DFT results

| Formula | System | Theory | Remark | Stable defect charge from VBM to CBM of amorphous In₃GaZn₂O₈ [e] |
|---|---|---|---|---|
| Hf_In near the a-HfO₂/a-In₃GaZn₂O₈ interface | 1.5 Å deep in the a-In₃GaZn₂O₈ layer measured from interface 1, bonded to 5 O | HSE06 hybrid DFT | one site in one model; shallow levels aren't counted | 1 |